Calculated properties

formula	symmetry	system	theory	remark	result
B2PAs	I-42d	+0.8% biaxial strain parallel to (100)	GFN1-xTB (tight binding)	-	energy relative to the unstrained structure 1.616 meV atom⁻¹; direction-averaged in-plane stress σip (positive for tension) 2.555 GPa
TaLi7O6	R3	uniaxial strain ε = -2.4% along [0001]	DFT-PBEsol	-	energy relative to the unstrained structure 2.439 meV atom⁻¹; axial stress under uniaxial loading (tensile positive) -3.529 GPa
Ga3Al2AsSb4	Imm2	+1.5% uniaxial strain along [010], other dimensions held	DFT-r2SCAN	-	energy relative to the unstrained structure 2.091 meV atom⁻¹; axial stress under uniaxial loading (tensile positive) 1.584 GPa
Rb2LiIrBr6	P-3m1	-2.4% biaxial strain in the (11-20) plane	DFT-PBEsol	-	energy relative to the unstrained structure 2.837 meV atom⁻¹; direction-averaged in-plane stress σip (positive for tension) -0.669 GPa
Al3AgAs2Te2	P-4m2	-1.6% biaxial strain parallel to (100)	DFT-r2SCAN	-	energy relative to the unstrained structure 5.070 meV atom⁻¹; direction-averaged in-plane stress σip (positive for tension) -1.929 GPa
ordered Mg0.25Cd0.75Se0.25Te0.75	R3m	[11-20]–[0001] shear strain: +2.4%	DFT-PBEsol	-	energy relative to the unstrained structure 0.700 meV atom⁻¹; shear stress τ 0.290 GPa
LuInSe2	R3m	-1% biaxial strain in the (0001) plane	DFT-PBEsol	-	energy relative to the unstrained structure 1.309 meV atom⁻¹; direction-averaged in-plane stress σip (positive for tension) -0.809 GPa
AlGaScN3	Imm2	uniaxial strain ε = +0.75% along [010]	DFT-PBEsol	-	energy relative to the unstrained structure 0.410 meV atom⁻¹; axial stress under uniaxial loading (tensile positive) 1.900 GPa
Pd4Y3LaO10	Pm	+1.2% biaxial strain parallel to (001)	PET-MAD-S 1.6 (machine-learned potential)	-	energy relative to the unstrained structure 2.621 meV atom⁻¹; direction-averaged in-plane stress σip (positive for tension) 2.601 GPa
Si7C	P-4m2	+1% biaxial strain parallel to (001)	MEAM (force field)	-	energy relative to the unstrained structure 1.932 meV atom⁻¹; direction-averaged in-plane stress σip (positive for tension) 1.757 GPa
PtSr2H4	I4/mmm	+2% biaxial strain parallel to (001)	DFT-r2SCAN	-	energy relative to the unstrained structure 3.409 meV atom⁻¹; direction-averaged in-plane stress σip (positive for tension) 1.808 GPa
AlBP2	R3m	uniaxial strain ε = +1% along [0001]	DFT (LDA)	-	energy relative to the unstrained structure 1.225 meV atom⁻¹; axial stress under uniaxial loading (tensile positive) 2.613 GPa
TlWOBr4	C2/m	+1.6% biaxial strain parallel to (100)	rVV10	doubtful: two programs disagree under rVV10	energy relative to the unstrained structure 5.598 meV atom⁻¹
ZnTe	P6422	+0.75% uniaxial strain along [0001]	DFT-PBEsol	-	energy relative to the unstrained structure 0.298 meV atom⁻¹; axial stress under uniaxial loading (tensile positive) 0.508 GPa
orthorhombic beryllium silicon nitride	-	+0.8% biaxial strain parallel to (001)	DFT-PBEsol	-	energy relative to the unstrained structure 1.896 meV atom⁻¹; direction-averaged in-plane stress σip (positive for tension) 4.483 GPa
LiInSSe	I212121	+3% uniaxial strain along [100], other dimensions held	PET-MAD-S 1.6 (machine-learned potential)	-	energy relative to the unstrained structure 3.259 meV atom⁻¹; axial stress under uniaxial loading (tensile positive) 1.405 GPa